Calculated properties

At the LAK on r²SCAN geometries level, a Ga atom (bonded to 5 O; 3.66 Å from the defect) at interstitial H (charge +1; as a hydroxyl; nearest metals Ga at 2.4 Å, In at 2.6 Å, In at 2.7 Å, In at 3.0 Å and Ga at 3.1 Å) in amorphous indium-gallium oxide (1:2 In:Ga) (remark: such values missed their lab check; a learned potential made the glass) shows a ⁷¹Ga C_Q of 23.2 MHz.

According to DFT (r2SCAN), an O atom (bonded to 2 In and 1 Ga; 3.89 Å from the defect) at interstitial H (charge +1; as a hydroxyl; nearest metals Ga at 2.4 Å, Ga at 2.5 Å, Ga at 2.6 Å, Ga at 2.8 Å and Ga at 3.1 Å) in amorphous indium-gallium oxide (1:5 In:Ga) (remark: not checked against measurements; a learned potential made the glass; includes a lasting rearrangement of the glass; without the cell's charged background, about 0.2 eV higher per unit of positive charge; with the core hole its sign may differ) has an initial-state O 1s core-level shift (CLS) from the mean O binding energy in the defect-free film of -0.60 eV and an initial-state O 1s core-level binding energy shift relative to the same atom in the defect-free structure of -0.07 eV.